Calculated properties

| compound | space group | functional | hole Fröhlich coupling constant | electron polaron coupling constant α |
|---|---|---|---|---|
| cubic ordered AlSb$_{0.75}$As$_{0.25}$ | P$\bar{4}$3m | r²SCAN | 0.16 | 0.10 |